Formula & Case & Theory & Remark & Result \\
\hline
TiO$_{2}$ glass & reaction Ti-O + H2S → Ti-SH + H-O of one molecule with one Ti-O bond, scission of a representative 2.17 Å bond, with 6 O around the attacked titanium and 3 Ti around the leaving oxygen, whose other bonds lie 102° and 112° from it & PBE0-D3(BJ) on r2SCAN+rVV10 geometries & a learned potential made the glass & theoretical HOMO–LUMO gap at Γ of the initial molecule-free cell 4.96 eV; theoretical band gap E$_{g}$ of the simulation cell (Γ point, pre-reactive complex) 4.53 eV \\
phosphorus-doped oxide (PSG) with 1 P per 8 Si (Si$_{32}$P$_{4}$O$_{74}$ cell) & reaction Si-O + CH3OH → Si-OCH3 + H-O of one molecule with one Si-O bond, a single typical 1.62 Å bond between the attacked Si (bound to 4 O) and the leaving O (bound to 2 Si, bond angle 131°) & PBE0-D3(BJ) on r2SCAN+rVV10 geometries & the glass is a bond-switching model & theoretical HOMO–LUMO gap at Γ of the initial molecule-free cell 7.79 eV; theoretical band gap E$_{g}$ of the simulation cell (Γ point, pre-reactive complex) 7.01 eV; theoretical transition-state band gap at Γ 7.34 eV; theoretical product-state energy gap of the cell at the Gamma point 7.70 eV \\
amorphous LaAlO3 & reaction Al-O + H2O → Al-OH + H-O of one molecule with one Al-O bond, at one 1.73 Å bond picked as typical, with the attacked Al bonded to 4 O, and the leaving O to 2 Al and 2 La at angles of 84°, 118° and 131° to the bond & PBE0-D3(BJ) on r2SCAN+rVV10 geometries & a learned potential made the glass & theoretical HOMO–LUMO gap at Γ of the initial molecule-free cell 5.87 eV; theoretical band gap E$_{g}$ of the simulation cell (Γ point, pre-reactive complex) 6.03 eV \\
La$_{2}$Si$_{2}$O$_{7}$ glass & reaction Si-O + HF → Si-F + H-O of one molecule with one Si-O bond, at a representative 1.6 Å Si–O bond, with the attacked Si coordinated by 4 O, and the leaving O by 1 Si and 2 La at 124° and 134° to that bond & r2SCAN+rVV10 & a learned potential made the glass; the molecule splits at another bond first & theoretical product-state energy gap of the cell at the Gamma point 4.52 eV \\
amorphous GeSe & reaction Ge-Ge + HF → Ge-F + H-Ge of one molecule with one Ge-Ge bond, at one 2.59 Å bond picked for a low transition state, with the attacked Ge bonded to 2 Se and 1 Ge, and the leaving Ge to 3 Se and 1 Ge at angles of 107°, 116° and 122° to the bond & PBE0-D3(BJ) on r2SCAN+rVV10 geometries & a learned potential made the glass & theoretical HOMO–LUMO gap at Γ of the initial molecule-free cell 1.97 eV; theoretical band gap E$_{g}$ of the simulation cell (Γ point, pre-reactive complex) 1.93 eV; theoretical transition-state band gap at Γ 1.93 eV; theoretical product-state energy gap of the cell at the Gamma point 1.95 eV \\
SrTiO$_{3}$ glass & reaction Ti-O + HCl → Ti-Cl + H-O of one molecule with one Ti-O bond, at one 1.78 Å bond picked for a low product, with the attacked Ti bonded to 4 O, and the leaving O to 1 Ti and 3 Sr at angles of 91°, 107° and 148° to the bond & PBE0-D3(BJ) on r2SCAN+rVV10 geometries & a learned potential made the glass & theoretical HOMO–LUMO gap at Γ of the initial molecule-free cell 5.25 eV \\
WO$_{3}$ glass & reaction W-O + H2S → W-SH + H-O of one molecule with one W-O bond, a single typical 1.93 Å bond between the attacked W (bound to 6 O) and the leaving O (bound to 2 W, bond angle 109°) & r2SCAN+rVV10 & a learned potential made the glass; its cells are open ones, with large voids; the attacked bond doesn't fully break; a higher saddle may lie on the way & theoretical transition-state band gap at Γ 2.10 eV \\
Ta$_{3}$N$_{5}$ glass & reaction Ta-N + HCl → Ta-Cl + H-N of one molecule with one Ta-N bond, at one representative 2.06 Å Ta–N bond, attacked Ta coordinated by 5 N, leaving N by 4 Ta at 100°, 112° and 134° to that bond & PBE0-D3(BJ) on r2SCAN+rVV10 geometries & a learned potential made the glass; the molecule splits at another bond first; the attacked bond doesn't fully break & theoretical product-state energy gap of the cell at the Gamma point 3.07 eV \\
Hf$_{2}$Si$_{2}$O$_{5}$N$_{2}$ glass & reaction Hf-O + HBr → Hf-Br + H-O of one molecule with one Hf-O bond, for one typical Hf–O bond of length 2.09 Å, Hf bound to 5 O and 2 N, departing O bound to 3 Hf, Hf–O–Hf angles of 99° and 132° to this bond & PBE0-D3(BJ) on r2SCAN+rVV10 geometries & a learned potential made the glass; the molecule splits at another bond first; the attacked bond doesn't fully break & theoretical product-state energy gap of the cell at the Gamma point 5.19 eV \\